First-principles data

a CdSe(110) [F4̄3m]/K₃AuO(110) [Pm3̄m] junction, lattice match 2 was studied in r²SCAN+rVV10, where its work of interfacial separation equals 0.556 J m-2, its minimum interfacial distance equals 2.07 Å and its interface dipole barrier equals 2.88 eV.

Within r²SCAN+rVV10, Fm-3m Al(111) on Pna21 BeSiN2(100), fit 3 (remark: this method failed a lab check: work of separation) is found to have a work of interfacial separation of 2.38 J m-2.

Within r²SCAN+rVV10, an Ag₂BaSnSe₄(001) [I222]/CaWO₄(001) [I4₁/a] junction is found to have a work of interfacial separation of 0.505 J m-2, a minimum interfacial distance of 2.62 Å and an interface dipole barrier of 0.102 eV.

an Er(101̄0) [P6₃/mmc]/Cr₃C₂(001) [Pnma] junction was studied in r²SCAN+rVV10, where its work of interfacial separation equals 3.27 J m-2, its minimum interfacial distance equals 2.50 Å and its work function of Er minus that of Cr₃C₂ equals -1.25 eV.

Fm-3m Al(111) on I4/mmm VNi3(112) was studied in r²SCAN+rVV10, where its work of interfacial separation equals 4.02 J m-2, its minimum interfacial distance equals 2.29 Å and its work function of Al minus that of VNi₃ equals -0.982 eV.

Within r²SCAN+rVV10, a MgAu(110) [Pm3̄m]/Cu₃Sn(100) [Pmmn] junction is found to have a work of interfacial separation of 1.99 J m-2, a minimum interfacial distance of 2.67 Å and a work function of MgAu minus that of Cu₃Sn of -0.654 eV.

Within r²SCAN+rVV10, the Cu₃Au(111)/trigonal boria-structured B₂O₃(011̄1) interface (remark: this method failed a lab check: a work of adhesion's change between two substrates) is found to have a work of separation (WoS) of 0.350 J m-2, an effective work of adhesion min(W_sep, 2γ_metal) of 0.354 J m-2 and a contact angle θ of 141 degrees.

a PtCoO₂(011̄2) [R3̄m]/Ti(101̄0) [P6₃/mmc] junction was studied in r²SCAN+rVV10, where its work of interfacial separation equals 4.68 J m-2, its minimum interfacial distance equals 1.97 Å and its work function of PtCoO₂ minus that of Ti equals 1.11 eV.

R-3m RbNdO2(10-14) on F-43m InAs(110) was studied in r²SCAN+rVV10, where its work of interfacial separation equals 0.577 J m-2, its minimum interfacial distance equals 2.09 Å and its interface dipole barrier equals -2.06 eV.

a VH₂(111) [Fm3̄m]/MoTe₂(0001) [P6₃/mmc] junction was studied in r²SCAN+rVV10 (remark: this method failed a lab check: work of separation), where its work of interfacial separation equals 0.498 J m-2.

a GaSb(110) [F4̄3m]/TiO₂(101) [I4₁/amd] junction was studied in r²SCAN+rVV10, where its work of interfacial separation equals 0.237 J m-2, its minimum interfacial distance equals 1.86 Å and its interface dipole barrier equals -1.07 eV.

an InVO₄(011) [Cmcm]/BaSrTi₂O₆(110) [I4mm] [perovskite (100)] junction was studied in r²SCAN+rVV10, where its work of interfacial separation equals 1.28 J m-2, its minimum interfacial distance equals 1.95 Å and its interface dipole barrier equals 0.616 eV.

an YZn(100) [Pm3̄m]/Ba₄As₂O(001) [I4/mmm] junction was studied in r²SCAN+rVV10 (remark: this method failed a lab check: work of separation), where its work of interfacial separation equals 1.12 J m-2.

Within r²SCAN+rVV10, a CuAl₂(101) [I4/mcm]/TaN(100) [Fm3̄m] junction, lattice match 2 is found to have a work of interfacial separation of 1.91 J m-2, a minimum interfacial distance of 1.99 Å and a work function of CuAl₂ minus that of TaN of 1.68 eV.

Within r²SCAN+rVV10, the CoAl(110)/Zr-terminated 211 MAX-structured Zr₂SnC(0001) interface is found to have a work of separation (WoS) of 4.26 J m-2, an effective work of adhesion min(W_sep, 2γ_metal) of 4.26 J m-2, a contact angle θ of 53.7 degrees and an equilibrium interfacial distance d0 of 2.41 Å.

an Ag₂BaGeS₄(110) [I4̄2m]/BaCu₂Se₂(001) [Pnma] junction was studied in r²SCAN+rVV10, where its work of interfacial separation equals 1.27 J m-2, its minimum interfacial distance equals 2.21 Å and its interface dipole barrier equals -0.781 eV.